r²SCAN+SOC run on In4NAs2P (R3m, #160) finished: volume = 24 Å3/atom
PBEsol run on TiRuSi2 (Pmn21) finished: volume = 14 Å3/atom
MACE-MPA-0 (machine-learned potential) run on CaMgSe2 (P4/mmm, #123) finished: volume = 24 Å3/atom
PBEsol run on Pd2InF8 (C2/m, #12), +0.5% strain applied along the [010] axis finished: volume = 14 Å3/atom